First-principles data

Y4GaN3 [No. 194]
functional: r²SCAN
shear modulus: 84 GPa
Young's modulus: 206 GPa

InAlP2 [I-42d]
functional: evGW0
calculated band gap: 2.64 eV
measured: Al0.5In0.5P (alloy, F-43m): smallest direct gap = 2.61 eV (film, 6e+17 carriers per cm³, p-type cladding layer in laser structure, photoreflectance)